DFT results

crystal, space group, system, functional, energy relative to the unstrained cell [meV/atom], "mean in-plane stress, positive in tension [GPa]"
trigonal GaAlSb2 (gallium aluminum antimonide), P3m1, biaxially strained by -0.5% in the (10-10) plane, PET-OMAD-S (machine-learned potential), 0.445, -0.495